First-principles data

Within r2SCAN+rVV10, the etch step Cl2(g) → Cl (held as an anion, near the surface but with no covalent bond to it) + Cl (on the site's neighbour Si), with the surface's Si-Si parted, and Si-H formed (the first reaction of Cl2 near the Si-Si chain bond of (*Si)(*SiH)2SiH) on slab of Si(110) whose top-layer atoms are each capped with one H (simulation cell of 1.25 nm²) is found to have a change in the cell's outward dipole (at the transition state, from the surface before the step) of -1.16 e Å and a Hirshfeld charge of the reacting Si atom (at the transition state) of 0.10 e.

Within r2SCAN+rVV10, a neutral Y atom on Al's site in otherwise bare AlN(0001) with a 2x2 array of Al adatoms (in-plane supercell area of 1.00 nm²) (remark: includes a rearrangement of the surface) is found to have a change in the cell's outward dipole (with Y in an adatom's place, from the slab with Y in the fifth atomic layer) of 0.63 e Å, a change in the cell's outward dipole (with Y in the top atomic layer (a site that bears an adatom), from the slab with Y in the fifth atomic layer) of 0.13 e Å, a change in the cell's outward dipole (with Y in the top atomic layer (a threefold site), from the slab with Y in the fifth atomic layer) of 0.19 e Å and a change in the cell's outward dipole (with Y in the third atomic layer, from the slab with Y in the fifth atomic layer) of 0.17 e Å.

The reaction O-H* + AlCl3 → O-AlCl2* + HCl (first ligand exchange) on chlorinated α-Al2O3(0001), with 5.1 terminal Cl and 5.1 bridging OH per nm² (1.37 nm² cell) was studied in r2SCAN+rVV10, where its change in the cell's outward dipole (after the step, with any gaseous product gone, from the surface before the step) equals 0.18 e Å.

Within r2SCAN+rVV10, the etch step (*Ge)2(*SiH)Ge• + CH3F(g) → (*Ge)2(*SiH)GeF + CH3(g) (the dangling bond taking F from CH3F) on Si0.5Ge0.5(100)-(2×1), with one H on each dimer atom (1.22 nm² cell) (remark: one random arrangement of the alloy) is found to have a change in the cell's outward dipole (at the transition state, from the surface before the step) of 0.22 e Å, a Hirshfeld charge of the reacting Ge atom (at the transition state) of 0.11 e, a Hirshfeld charge of the reacting C atom (at the transition state) of -0.03 e, a Hirshfeld charge of the reacting F atom (at the transition state) of -0.17 e and a change in the cell's outward dipole (after the step, with any gaseous product gone, from the surface before the step) of -0.21 e Å.

The etch step *Zr + *OH + HBr(g) → *Zr-Br + H2O(g) (HBr turning OH into H2O; once the site has reacted with 1 HBr) on adsorbate-free monoclinic ZrO2(001) (simulation cell of 1.07 nm²) was studied in r2SCAN+rVV10 (remark: the path doesn't form the gaseous product; the surface is metastable, as it has a lower form), where its change in the cell's outward dipole (at the transition state, from the surface before the step) equals -0.16 e Å.

The etch step *InCl + HCl(g) → *InCl-Cl + H (on 1 As) (HCl splitting its H-Cl bond; once the site has reacted with 1 HCl) on clean In0.5Ga0.5As(110) (simulation cell of 1.46 nm²) was studied in r2SCAN+rVV10 (remark: the alloy is an ordered stand-in; the saddle covers only a later part of the step), where its change in the cell's outward dipole (at the transition state, from the surface before the step) equals -0.01 e Å.

The etch step (*O)GeCl4 → the surface without it + GeCl4(g) (GeCl4 leaving; once the site has reacted with 4 HCl) on pristine (110) facet of rutile-phase GeO2 (simulation cell of 1.07 nm²) was studied in r2SCAN+rVV10 (remark: sensitive to the slab's thickness), where its change in the cell's outward dipole (after the step, with any gaseous product gone, from the surface before the step) equals 0.73 e Å.

The reaction Mg-O-H* + Zr(NMe2)4 → Mg-O-Zr(NMe2)3* + HNMe2 (next cycle's ligand exchange; following O-H* + MgCp2 → O-Mg(C5H5)* + CpH and then O-Mg(C5H5)* + H2O → O-Mg(OH)* + CpH; the grafted Mg is bonded to two O and one OH of the surface) on α-cristobalite SiO2(101) surface with 4.9 single silanol groups/nm² (in-plane supercell area of 1.63 nm²) was studied in r2SCAN+rVV10 (remark: the starting surface has a lower form), where its change in the cell's outward dipole (after the step, with any gaseous product gone, from the surface before the step) equals 0.67 e Å.

Within r2SCAN+rVV10, the reaction O-H* + Ge2H6 → O-GeH3* + GeH4 (first ligand exchange; GeH3 = germyl) on hydroxylated monoclinic-phase HfO2(-111) at 2.3 terminal plus 2.3 bridging OH per nm² (in-plane supercell area of 1.31 nm²) is found to have a change in the cell's outward dipole (after the step, with any gaseous product gone, from the surface before the step) of 0.10 e Å.

The etch step (*N)SiF3 + HF(g) → *NH + SiF4(g) (HF breaking the last Si-N back bond, with a neighbouring group of the surface as the proton's relay; once the site has reacted with 2 HF; the site also has a dative bond to *NH2) on NH2/NH-terminated β-Si3N4(10-10) (4.5 NH2/nm², 4.5 NH/nm²) (simulation cell of 1.32 nm²) was studied in r2SCAN+rVV10, where its change in the cell's outward dipole (after the step, with any gaseous product gone, from the surface before the step) equals 0.22 e Å.

The etch step NF3(g) → F (on 1 Mg) + NF2 (on 3 Mg and 1 O), with the surface's O-Mg and Mg-O parted (NF3 breaking its N-F bond) on clean MgO(100) (simulation cell of 1.41 nm²) was studied in r2SCAN+rVV10, where its change in the cell's outward dipole (with the products adsorbed, from the surface before the step) equals -0.90 e Å.

The etch step (*Ge)(*GeH)2Ge(CH3) + HF(g) → (*Ge)(*GeH)GeF(CH3) + *GeH2 (HF breaking the Ge-Ge chain bond) on slab of Ge(110) whose top-layer atoms are each capped with one H (simulation cell of 1.36 nm²) was studied in r2SCAN+rVV10, where its change in the cell's outward dipole (at the transition state, from the surface before the step) equals -0.04 e Å, its Hirshfeld charge of the reacting F atom (at the transition state) equals -0.29 e, its Hirshfeld charge of the reacting H atom (at the transition state) equals -0.03 e and its change in the cell's outward dipole (with the products adsorbed, from the surface before the step) equals -0.05 e Å.

The reaction H2(g) + Cl* → H* + HCl(g) (exchange with a surface group; the molecule's H atom bonds to the surface group's Cl atom, and the rest of the molecule stays on the surface) at a surface Al atom on otherwise adsorbate-free AlN(11-20) (with H bonded to a neighboring N, cell area 1.07 nm²) was studied in r2SCAN+rVV10, where its change in the cell's outward dipole (after the step, with any gaseous product gone, from the surface before the step) equals 0.21 e Å.

The etch step *Zn + *OH + HBr(g) → *Zn-Br + H2O(g) (HBr turning OH into H2O; once the site has reacted with 1 HBr) on bare wurtzite ZnO(10-10) (1.34 nm² cell) was studied in r2SCAN+rVV10, where its change in the cell's outward dipole (after the step, with any gaseous product gone, from the surface before the step) equals -0.12 e Å.